Calculated properties

compound & space group & system & method & remark & result \\
\hline
Sn at the coincidence interface of Ru(0001) with bcc Ta(110) & - & one solute atom per 0.76 nm², matched at 6:5 surface cells, rotated by 19.5°, Ta strained by 0.2% and -1.8% & PBEsol & the same calculation in r2SCAN missed its lab check; an idealized interface, with no sites tried inside the Ta; the conductor would break within itself first & Rice-Wang change in the work of separation per solute atom (negative if embrittling) (solute on the Ta fracture surface) -1.07 eV \\
bare (110) surface of GaP & - & etch step *GaF2 + F2(g) → *GaF2-F + F (on 1 P), where F is shared with Ga (F2 splitting its F-F bond; once the site has reacted with 2 F2), periodic slab with a lateral area of 1.25 nm² & rev-vdW-DF2//r²SCAN+rVV10 & not checked against measurements; a barrierless path may exist; a higher saddle may lie on the way; a lower path may exist; a surface atom is also pulled from its site; the molecule first splits at other atoms; the saddle covers only a later part of the step; the saddle covers only part of the step & reverse barrier 0.09 eV \\
W at the Σ17 (410)[001] symmetric tilt grain boundary in fcc Cu & - & substitutional at Cu site, 3.79 solute atoms/nm² & PBEsol + Landauer transport & the same calculation in r2SCAN missed its lab check on pure metals' clean boundaries; may not be converged & specific resistance added to the clean boundary's 0.643 fΩ m²; specific resistance 0.771 fΩ m²; mean electron reflection probability 46.8 %; Landauer conductance per area 0.6064 ×10¹⁵ S/m² \\
clean (0001) surface of ruthenium & - & surface Ru atom (bonded to 9 Ru, and to F of the adsorbate; level with the adsorbate-free surface's top heavy atom; one of 3 alike) beside intact adsorbed TiF4, adsorbed at an areal density of 0.99/nm² & r²SCAN on r²SCAN+rVV10 geometries & - & Bader charge of Ru (ground state) 0.16 e; Bader charge of Ru (with the core hole, counting its charge) -0.12 e \\
CCHCH$_{2}$CHCCHCHCO* dissociation into CHCHCCHCH$_{2}$CHC* and CO* on Pt(111) & - & - & harmonic transition-state theory on r²SCAN+rVV10//rev-vdW-DF2 & the same calculation in rev-vdW-DF2 missed its lab check on barriers & log10 of the forward rate constant in s⁻¹ (200 °C) 5.0; log10 of the forward rate constant in s⁻¹ (300 °C) 6.6; log10 of the forward rate constant in s⁻¹ (400 °C) 7.7; log10 of the backward rate constant in s⁻¹ (300 °C, per site at unit coverages) -0.8 \\
periodic (111) heterostructure of alternating SrTiO$_{3}$ and BaZrO$_{3}$ perovskite layers & - & period: 1 + 1 cation planes, stress: zero, space group: I-4 & r²SCAN+rVV10 & not checked against measurements; its symmetry isn't settled & effective coordination number of Ba 11.8; largest displacement of Ba from its ideal site 0.00 Å; mean bond length of Zr 2.089 Å; shortest bond of Zr 2.089 Å; effective coordination number of Zr 6; largest displacement of Zr from its ideal site 0.00 Å \\
sinoite (N$_{2}$OSi$_{2}$) & - & ($\mathrm{C_{N}}$ + $\mathrm{B_{Si}}$) complex, global-minimum configuration found for each charge state & HSE06 & the supercell may bias an open shell's anisotropy; not checked against measurements & change in formation energy at a hydrostatic volume change of -1.5% (charge -1, Fermi level at the valence band top) -18 meV; change in formation energy at a hydrostatic volume change of +1.5% (charge -1, Fermi level at the valence band top) 29 meV; change in formation energy at -2% biaxial strain in the (001) plane (charge -1, Fermi level at the valence band top) -59 meV; change in formation energy at +2% biaxial strain in the (001) plane (charge -1, Fermi level at the valence band top) 130 meV; change in formation energy at -1% strain under uniaxial stress along [100] (charge -1, Fermi level at the valence band top) -20 meV; change in formation energy at +1% strain under uniaxial stress along [100] (charge -1, Fermi level at the valence band top) 18 meV \\
gaseous SiEt2Cl2 & - & name: dichlorodiethylsilane & G0W0@ωB97X-D3(BJ)//ωB97X-D3(BJ) & - & binding energy of occupied level 13 (counted from the highest, with levels of like energy grouped) 17.0 eV \\
rhombohedral MoS$_{2}$ & - & $\mathrm{Mn_{i}}$ defect & r²SCAN+rVV10 with HSE06 band edges & a lower state may be missing; a further charge may be stable & highest stable charge 2 e \\
extra F atom at an interstitial site in an Ru(0001)/a-HfO$_{2}$/Ru(0001) sandwich & - & 7.4 Å from the electrode's outermost atomic layer at interface 1, in the amorphous HfO$_{2}$, 10.5×10¹³ cm⁻² & r2SCAN & one site in one model; includes another atom's leaving its site & number of Bader electrons that the electrode gains from the defect -0.59; Bader charge of the F atom -0.80 e; length of the F atom's shortest bond, to Hf 2.120 Å \\
Ti(CH$_{3}$)$_{2}$* dissociation into Ti(CH$_{3}$)* and CH$_{3}$* on the Si/Ti-terminated Ti$_{5}$Si$_{3}$(0001) surface & - & - & r²SCAN+rVV10//rev-vdW-DF2 & this method puts whole depositions too far uphill; run without spin, with rev-vdW-DF2's change with spin added; the program warned about an electronic state & reaction energy (each species adsorbed separately) -0.57 eV \\
amorphous In-Ga-Zn oxide (In:Ga:Zn = 1:3:6) & - & Zn atom (bonded to 4 O and 1 H; to 4 O without the defect; 1.72 Å from the defect) at interstitial H (charge -1; as H on metal; nearest metals Zn at 1.7 Å, Zn at 1.7 Å, Zn at 3.1 Å, Zn at 3.1 Å and Zn at 3.3 Å) & LAK on r²SCAN geometries & such values missed their lab check; a learned potential made the glass; usually not the lowest form at this charge & quadrupole coupling C_Q of ⁶⁷Zn 12.7 MHz \\
H–Ge(100)(2×1) with one Ge–H bond per dimer atom & - & band of the antisymmetric deformation of CH3 bonded to C (2 modes per cell) at the reacting site after the step Ge-H* + Hf(NEtMe)4 → Ge-NEtMe* + HfH(NEtMe)3, lateral cell size 1.3 nm² & rev-vdW-DF2 & the product may have lower forms & harmonic wavenumber (intensity-weighted mean) 1443 cm-1 \\
an adlayer of CH3C on Al/Cu-terminated η2-CuAl(001) (axes b < c < a) & - & 1.23 nm² cell & rev-vdW-DF2 & - & work function (0.8 per nm²) 4.02 eV; mean Bader charge per adsorbate (0.8 per nm²) -1.60 e; work function (4.1 per nm²) 3.88 eV; mean Bader charge per adsorbate (4.1 per nm²) -1.61 e \\
an O vacancy near the interface of HfSiO4 on Si(001) & - & 2.7 Å into the amorphous HfSiO4 from interface 1, the upper (001) face of Si against HfSiO4, total charge 0, reaction: the O vacancy + H2 → 2 H on its cations & HSE06 + transition-state theory with a kT/h prefactor & one path at one site in one model; an end point may not be fully relaxed; more than one step, with one saddle converged; not checked against measurements & log10 of the zero-point-corrected forward rate per second (at 125 °C) 4.8; log10 of the zero-point-corrected forward rate per second (at 400 °C) 8.3 \\
NiAl & Pm-3m & randomly placed interstitial C atoms, 6.1 per 100 lattice sites, begun on the site that a DFT search chose & LDA on PBEsol geometries & the interstitials may not be on their most stable site; many interstitials left their starting site; a cell changed shape, which a film might not allow; not fully relaxed & change in energy per interstitial (if begun instead on the site that a learned potential chose) 0.03 eV \\